compound & system & functional & remark & result \\
\hline
CoCp2 → HCOOH thermal ALD of Co on Co(0001) & doses: 10 Pa for 2 s then 100 Pa for 10 s, with 5 s purges & a mean-field microkinetic model on optB88-vdW//rev-vdW-DF2 (worse than guessing on published processes) & this model missed its lab check; the model has no sink for the precursor's carbon, so any that stays limits growth; saturation is unsure, as dense layers rebuild the surface; self-limited growth & net Co growth per cycle (400 °C) 1.6 atoms/nm² \\
thermal ALD of CoSi2 on Co/Si-terminated CoSi2(110) from Co(iPr-amd)2, then Si3H8 & doses: 10 Pa for 2 s then 100 Pa for 10 s, with 5 s purges, iPr-amd: N,N'-diisopropylacetamidinate & a mean-field microkinetic model on rev-vdW-DF2 (worse than guessing on published processes) & this model missed its lab check; the precursor already loosens a ligand as it lands; the model has no sink for the precursor's carbon, so any that stays limits growth; no growth of CoSi2, with solid Si3N4 favoured; that may be false, as this functional puts deposition too far uphill & net Co growth per cycle (300 °C) 0.00 atoms/nm²; net Si growth per cycle (300 °C) 0.00 atoms/nm² \\